* Ba2Zn2SiPb (#38): AM05 density of states within about 0.4 eV of the Fermi level 0.418 states/eV per atom